r²SCAN gives MnNiO2F2 [Cmmm] (remark: not the ground state) a DOS near EF (about ±0.2 eV) of 0.548 states/eV per atom, a spin polarisation near the Fermi level of 98.92 % and a maximum local spin moment of 3.320 μ_B.
r²SCAN gives Fe5Ge [P-3m1] (+1% biaxial strain in the (11-20) plane, other dimensions held) a DOS near EF (about ±0.2 eV) of 0.628 states/eV per atom, a spin polarisation near the Fermi level of -44.30 % and a maximum local spin moment of 2.638 μ_B.
LDA gives TaRhCu2Ni2 [Imm2] a DOS near EF (about ±0.2 eV) of 0.674 states/eV per atom.
HSE06 gives SnPd5Mg [P4/mmm] a DOS near EF (about ±0.2 eV) of 0.365 states/eV per atom.
r²SCAN predicts that Nb2Ti4Mo3 [P-3m1] has a DOS near EF (about ±0.2 eV) of 1.427 states/eV per atom.
PBEsol gives Co2B3 [P63/mmc] a DOS near EF (about ±0.2 eV) of 0.489 states/eV per atom.
PBEsol predicts that PbSiCSn [Pmm2] (remark: doubtful) has a DOS near EF (about ±0.2 eV) of 0.319 states/eV per atom.
LDA predicts that RbKHgSb [P-6m2] has a DOS near EF (about ±0.2 eV) of 0.534 states/eV per atom.
LDA predicts that Sc5Sb4Se [I4/m] has a DOS near EF (about ±0.2 eV) of 0.295 states/eV per atom.
HSE06 gives Ru3Ga [Pm-3m] a DOS near EF (about ±0.2 eV) of 0.656 states/eV per atom and a mean Fermi velocity ⟨vF⟩ of 5.886 10⁵ m/s.
HISS gives PtCo4Fe [P6/mmm] (+4.5% shear strain between [0001] and [11-20]) a DOS near EF (about ±0.2 eV) of 0.264 states/eV per atom, a spin polarisation near the Fermi level of -22.26 % and a maximum local spin moment of 3.364 μ_B.
MS-PBEl gives RhCo4RuMoTa [Amm2] (+3% uniaxial strain along [100]) a DOS near EF (about ±0.2 eV) of 0.704 states/eV per atom.
r²SCAN predicts that Li2PtY3 [P-3m1] has a DOS near EF (about ±0.2 eV) of 0.566 states/eV per atom.
r²SCAN gives SnCd4STe2Se2 [C2/m] a DOS near EF (about ±0.2 eV) of 0.116 states/eV per atom.
PBEsol predicts that RbVS2 [R-3m] has a DOS near EF (about ±0.2 eV) of 0.979 states/eV per atom, a mean Fermi velocity ⟨vF⟩ of 0.952 10⁵ m/s, a spin polarisation near the Fermi level of 99.92 %, a G_Hill of 19.23 GPa, a VRH-averaged elastic modulus E of 52.10 GPa and an elastic stiffness c11 of 83.44 GPa.
PBEsol predicts that Al2Rh3Fe [P4/mmm] (-2.4% biaxial strain in the (001) plane) has a DOS near EF (about ±0.2 eV) of 0.507 states/eV per atom, a spin polarisation near the Fermi level of -53.25 %, a maximum local spin moment of 3.070 μ_B, an E_MAE (easy axis > 0) of 0.004 meV atom⁻¹, a magnetocrystalline anisotropy constant K (K > 0 for an easy axis) of 0.045 MJ/m³ and an orbital contribution to the magnetic moment of the most magnetic element of 0.051 μ_B.